## substrate-free HfO2 film with a thickness of 6 cation layers, cut parallel to the (001) plane of the polar Pca21 crystal, P ∥ c, 1×2 supercell of area 52 Å², 2 OH⁻/H⁺ adsorbate pairs on the +/− polar faces, 2 Lu on Hf sites plus 1 V_O, dopants in the first cation layer at the − face
r2SCAN on r2SCAN+rVV10 geometries results
remark: the same calculation in r2SCAN+rVV10 missed its lab check; includes a rearrangement of a face with the dopants in the middle
E(Lu at site) − E(Lu at mid-film), negative if favorable: -0.138 eV per Lu